Calculated properties

Task: estimate the LDA result for Sc2Cu6Ge (space group C2/m) (at 9 GPa).
Answer: density of states within about 0.2 eV of the Fermi energy 0.515 states/eV per atom

Task: estimate the PBEsol result for Cu₂AuGaSe₄ (space group I4̄2m, #121) (under biaxial strain of +1% in the (100) plane) (remark: doubtful: the average over energy may be far from the value at the Fermi level itself, and can even change the other way).
Answer: density of states within about 0.2 eV of the Fermi energy 0.599 states/eV per atom

Q: What does HSE06 give for HfPo (space group P6₃/mmc, #194) (remark: doubtful: the average over energy may be far from the value at the Fermi level itself, and can even change the other way)?
A: The density of states within about 0.2 eV of the Fermi energy is 0.137 states/eV per atom.

Q: What does LDA give for ordered Cd₀.₅Hg₀.₅Te (space group P4/mmm, #123)?
A: The density of states within about 0.2 eV of the Fermi energy is 0.451 states/eV per atom, the average Fermi velocity is 7.511 10⁵ m/s, the isotropic shear modulus μ (Hill approximation) is 26.43 GPa, the Young's modulus E in the Hill approximation is 70.03 GPa, the elastic constant C11 is 102.0 GPa and the elastic constant C12 is 64.22 GPa.

Task: estimate the HSE06 result for Sc₄PtPd₂Zn (space group R3̄m, #166).
Answer: density of states within about 0.2 eV of the Fermi energy 0.510 states/eV per atom

Task: estimate the SCAN result for Au₃Si (space group Pm3̄m, #221).
Answer: density of states within about 0.2 eV of the Fermi energy 0.355 states/eV per atom and average Fermi velocity 8.150 10⁵ m/s

Q: What does PBEsol+SOC give for CoVAl (space group I4mm, #107)?
A: The density of states within about 0.2 eV of the Fermi energy is 0.960 states/eV per atom.

Q: What does HSE06 give for V₄N (space group Pm3̄m, #221) (under biaxial strain of -1% in the (110) plane)?
A: The density of states within about 0.2 eV of the Fermi energy is 0.545 states/eV per atom, the E_strain is -11.36 meV atom⁻¹ and the ⟨σ∥⟩ (tension positive) is 6.010 GPa.

Q: What does LAK give for FeGaAl (space group P4₂/mmc, #131) (remark: not the ground state)?
A: The density of states within about 0.2 eV of the Fermi energy is 0.363 states/eV per atom, the spin polarisation of the electronic states near the Fermi level is -9.03 % and the largest single-site spin moment (m_max) is 1.943 μ_B.

Q: What does MS-B86bl give for SrAg₂Pd (space group Cmcm, #63)?
A: The density of states within about 0.2 eV of the Fermi energy is 0.325 states/eV per atom.

Q: What does r2SCAN give for ZrTi₂MoN₄ (space group R3m, #160) (under biaxial strain of -1.5% in the (0001) plane, other dimensions fixed) (remark: doubtful: the average over energy may be far from the value at the Fermi level itself, and can even change the other way)?
A: The density of states within about 0.2 eV of the Fermi energy is 0.419 states/eV per atom.

Q: What does r2SCAN give for Al4GaN4As (space group I-4m2) (remark: doubtful)?
A: The density of states within about 0.2 eV of the Fermi energy is 0.100 states/eV per atom.

Task: estimate the r2SCAN result for Ti₃Ru₂Fe (space group P4/mmm, #123) (P = 6 GPa).
Answer: density of states within about 0.2 eV of the Fermi energy 0.238 states/eV per atom

Q: What does PBEsol give for Pt₃PdCo₄ (space group P4mm, #99) (NM calculation)?
A: The density of states within about 0.2 eV of the Fermi energy is 2.407 states/eV per atom.

Task: estimate the PBEsol result for FePdS₂ (space group P6̄m2, #187).
Answer: density of states within about 0.2 eV of the Fermi energy 0.851 states/eV per atom, average Fermi velocity 2.500 10⁵ m/s, spin polarisation of the electronic states near the Fermi level -25.12 %, largest single-site spin moment (m_max) 1.057 μ_B, MCA energy (positive for easy-axis anisotropy) -0.066 meV atom⁻¹ and uniaxial magnetocrystalline anisotropy constant Ku (positive for easy axis) -0.718 MJ/m³

Q: What does PBEsol give for TaZnAl₂ (space group P4/mmm, #123)?
A: The density of states within about 0.2 eV of the Fermi energy is 0.453 states/eV per atom and the average Fermi velocity is 5.874 10⁵ m/s.